formula; case; functional; remark; highest H vibrational frequency in the harmonic approximation [1/cm]; Bader atomic charge of H [e]
interstitial H in amorphous In-Nb oxide (In:Nb = 5:1); charge -1, with H bonded to In at 1.85 Å, In at 2.02 Å, and 2.55 Å from the nearest O; r²SCAN; "a learned potential made the glass; this method's wavenumbers just missed their lab check"; 1380; -0.42
O vacancy capturing one H in amorphous Sn-Zn-O (Sn:Zn = 1:1); charge state -1, H bonded to two Zn atoms (1.59 and 1.71 Å), closest O 2.45 Å away from H; r²SCAN; "a learned potential made the glass; this method's wavenumbers just missed their lab check"; 1709; -0.40
interstitial H in amorphous In-Ga-Mg oxide (In:Ga:Mg = 1:1:1); charge -1, with H bonded to In at 1.74 Å, Mg at 2.07 Å, and 2.40 Å from the nearest O; r²SCAN; "a learned potential made the glass; this method's wavenumbers just missed their lab check"; 1842; -0.46
H interstitial in amorphous In-La-O (In:La = 5:1); -1 charge state, H coordinated by three In (1.84, 2.13, 2.34 Å) and 2.41 Å from the closest O; r²SCAN; "a learned potential made the glass; this method's wavenumbers just missed their lab check"; 1468; -0.47